Computed values

## Ti2RuCu (110) surface [P4/mmm], 6.5 Å thick film
DFT (PBEsol) results
surface energy: 2.14 J/m2

## CdZn3SO3 [Pm], silver dopant on a cadmium site (Ag_Cd), +1.5% biaxial strain in the (001) plane (indexed on the ordered cell), 1 in 4
PET-OMat-S (machine-learned potential) results
substitution energy: 2.05 eV

## ordered InAs0.25Sb0.75 [R3m], neutral antimony vacancy defect (v_Sb) (site 3 of 3), supercell of 32 atoms
DFT (PBEsol) results
remark: doubtful
density of states within about 0.4 eV of the Fermi level: 0.151 states/eV per atom

## HfVN2 (11-20) surface [P-6m2], 4.4 Å thick film
r2SCAN meta-GGA results
work function: 3.65 eV